Ga6Te3SeS2, nanosheet | DFT-LDA (remark: doubtful: it includes the strain energy of another functional's geometry) | alloy formation energy referenced to the corresponding Ga2TeSe and Ga2TeS sheets -2.107 meV per atom
Ga6Te3Se2S, nanosheet | GGA-PBEsol (remark: doubtful: the cell and its end members may not have kept one structure) | alloy formation energy referenced to the corresponding Ga2TeSe and Ga2TeS sheets -1.648 meV per atom